Simulation summary

Q: What does r2SCAN+U give for Cs$_{2}$Cu$_{3}$F$_{12}$Fe [C2/m]?
A: The net magnetic moment μ is 0.17 μB per atom.

Q: What does DFT-r2SCAN give for BaCoGe$_{2}$Ni [I-4m2]?
A: The net magnetic moment μ is 0.00 μB per atom.

Task: estimate the DFT-r2SCAN result for FeRu$_{3}$V$_{2}$ [P4/mmm].
Answer: net magnetic moment μ 0.60 μB per atom

Task: estimate the DFT-r2SCAN result for Y5Al [C2/m].
Answer: net magnetic moment μ 0.00 μB per atom

Task: estimate the DFT-r2SCAN result for Fe4NiPd3 [C2/m].
Answer: net magnetic moment μ 1.73 μB per atom

Task: estimate the DFT-r2SCAN result for MnZr$_{5}$ [C2/m].
Answer: net magnetic moment μ 0.27 μB per atom

Task: estimate the DFT-r2SCAN result for C$_{2}$SeSnV$_{4}$ [P-6m2].
Answer: net magnetic moment μ 0.00 μB per atom

Task: estimate the r2SCAN+U+rVV10 result for C$_{4}$H$_{14}$N$_{2}$O$_{10}$S$_{2}$V [P-1].
Answer: net magnetic moment μ 0.03 μB per atom

Q: What does DFT-r2SCAN give for O$_{6}$PuRb$_{2}$Sc [Fm-3m]?
A: The net magnetic moment μ is 0.00 μB per atom.

Task: estimate the DFT-r2SCAN result for MoCrNi14 [P4/mmm].
Answer: net magnetic moment μ 0.18 μB per atom

Task: estimate the r2SCAN+U result for Sr2CrSbO6 [I4/m].
Answer: net magnetic moment μ 0.00 μB per atom

Q: What does DFT-r2SCAN give for La6AlBi [P4/mmm]?
A: The net magnetic moment μ is 0.03 μB per atom.

Q: What does DFT-r2SCAN give for Co$_{2}$CrIn [Fm-3m]?
A: The net magnetic moment μ is 0.00 μB per atom.
When it is measured, the saturation moment per atom is 0.275 μB (Heusler).

Task: estimate the DFT-r2SCAN result for O$_{8}$Pa$_{2}$PuSr [I-4m2].
Answer: net magnetic moment μ 0.33 μB per atom

Task: estimate the r2SCAN+rVV10 result for HfPu$_{2}$Rb$_{2}$Se$_{6}$ [C2/m].
Answer: net magnetic moment μ 0.91 μB per atom

Task: estimate the r2SCAN+U+rVV10 result for VIBr [P21/m].
Answer: net magnetic moment μ 0.00 μB per atom

Q: What does r2SCAN+rVV10 give for K$_{4}$Np$_{3}$S$_{8}$Zr [R-3m]?
A: The net magnetic moment μ is 0.00 μB per atom.

Task: estimate the DFT-r2SCAN result for CGaMoV [P6$_{3}$mc].
Answer: net magnetic moment μ 0.00 μB per atom

Q: What does DFT-r2SCAN give for CaCo$_{4}$Ge$_{4}$Y [P4/mmm]?
A: The net magnetic moment μ is 0.00 μB per atom.

Task: estimate the r2SCAN+U+rVV10 result for NiCl3 [P312].
Answer: net magnetic moment μ 0.08 μB per atom

Task: estimate the DFT-r2SCAN result for Fe$_{8}$LaSi$_{5}$ [I4/mcm].
Answer: net magnetic moment μ 1.33 μB per atom

Q: What does r2SCAN+U give for MgTi3V5O16 [P1]?
A: The net magnetic moment μ is 0.20 μB per atom.

Q: What does DFT-r2SCAN give for Al$_{2}$Fe$_{5}$W [I4/mmm]?
A: The net magnetic moment μ is 0.00 μB per atom.

Task: estimate the DFT-r2SCAN result for Co$_{6}$Si$_{4}$Zr [P-6m2].
Answer: net magnetic moment μ 0.00 μB per atom